{"formula": "tantalum impurity at the CSL Σ9 (114)[1-10] symmetric tilt boundary in fcc rhodium", "case": "most stable site, solute coverage of 1 atom per 1.23 nm²", "xc": "r²SCAN", "r_min(Ta–Rh) measured from the solute [Å]": 2.63, "QTAIM charge of the Ta solute [e]": 1.62, "V_Vor(Ta solute) [Å^3]": 15.1}